Simulation summary

At the HSE06 hybrid DFT level, wurtzite-type ZnO with cadmium substituted on 33.3% of the cation sites (no applied stress, one SQS realization with cell contents Zn<sub>32</sub>Cd<sub>16</sub>O<sub>48</sub>) (remark: the same calculation in r2SCAN+rVV10 missed its lab check) shows an ε∞ (E ⊥ c) of 4.05 and a high-frequency dielectric constant parallel to the c axis of 4.11.

According to r2SCAN meta-GGA, wurtzite-type GaN with lutetium substituted on 25% of the cation sites (no applied stress, one SQS realization with cell contents Ga<sub>36</sub>Lu<sub>12</sub>N<sub>48</sub>) (remark: the same calculation in r2SCAN+rVV10 missed its lab check) has an ε∞ (E ⊥ c) of 5.71 and a high-frequency dielectric constant parallel to the c axis of 5.85.